DFT results

[HSE06+rVV10 on r²SCAN+rVV10 geometries] Ag adatom on a free-standing 1T-HfSe2 monolayer with a nearest-neighbour Se divacancy across the layer, one vacancy in the top and one in the bottom face (remark: not checked against measurements; the empty opening is metastable; leaving the opening costs more): energy barrier for passing through the monolayer from the landing site = 1.07 eV
[HSE06+rVV10 on r²SCAN+rVV10 geometries] one gallium atom on an unsupported, defect-free monolayer of 1H-MoS2 (remark: not checked against measurements): energy barrier for passing through the monolayer from the landing site = 4.73 eV